Calculated properties

formula, space group, method, remark, result
Dy₂GeCl₂, "R3̄m, no. 166", HSE06+D3, 4f levels left out, calculated band gap 0.34 eV
Ca₂Sn₃O₈, "C2/m, no. 12", hybrid DFT (HSE06), -, calculated lowest direct bandgap 4.60 eV; calculated Eg (with SOC) 4.33 eV
Hf₄O (0 4 1), "Cmce, no. 64", DFT (r2SCAN), -, vacuum work function 3.90 eV
TiW₃ (1 1 4), "Immm, no. 71", DFT (r2SCAN), -, surface energy σ 3.40 J m⁻²